[TASK] oxygen vacancy near the a-HfO2/a-InGaZn4O7 interface, distance from interface 1 into the amorphous InGaZn4O7: 2.7 Å (remark: one site in one model; shallow levels aren't counted; includes a wider rearrangement of the stack; a lower structure may be missing): stable charge state q for any E_F in the a-InGaZn4O7 gap = 2 e